At the PET-OMat-S+D3(BJ) (machine-learned potential) level, AlGa6P7 (space group R3m) (under uniaxial strain of +1% in the [11-20] direction) shows an energy relative to the unstrained structure of 0.827 meV per atom and a uniaxial stress (tension positive) of 1.286 GPa.

According to DFT (r2SCAN), InGaAl2As2Sb2 (space group Pm) (+1.2% biaxial strain in the (001) plane) has an energy relative to the unstrained structure of 2.844 meV per atom and a direction-averaged in-plane stress σ_ip (positive for tension) of 1.388 GPa.

According to DFT (PBEsol), CuAg (space group P3m1) (ε_biax = -0.75% in the (11-20) plane) (remark: doubtful) has an energy relative to the unstrained structure of 0.738 meV per atom.

At the MACE-MPA-0+D3(BJ) (machine-learned potential) level, BiSb3SeTe5 (space group R3m) (under +2.25% shear between [100] and [010]) shows an energy relative to the unstrained structure of 1.089 meV per atom and a shear component of the stress tensor of 0.497 GPa.

At the DFT (PBEsol) level, AlInPAs (space group R3m) (ε_biax = +2% in the (10-10) plane) shows an energy relative to the unstrained structure of 7.638 meV per atom and a direction-averaged in-plane stress σ_ip (positive for tension) of 2.513 GPa.

At the DFT (PBEsol) level, SnCO4 (space group Cc) ((001)-plane biaxial strain: +2%, cell clamped out of plane) shows an energy relative to the unstrained structure of 2.764 meV per atom and a direction-averaged in-plane stress σ_ip (positive for tension) of 2.278 GPa.

According to SevenNet-l3i5+D3(BJ) (machine-learned potential), InGa3Se3S (space group P3m1) (-2.4% biaxial strain in the (0001) plane) has an energy relative to the unstrained structure of 10.12 meV per atom and a direction-averaged in-plane stress σ_ip (positive for tension) of -2.830 GPa.

At the SevenNet-l3i5+D3(BJ) (machine-learned potential) level, HfMoO5 (space group Pmn21) (+2.4% uniaxial strain along [010], other dimensions held) shows an energy relative to the unstrained structure of 6.677 meV per atom and a uniaxial stress (tension positive) of 5.965 GPa.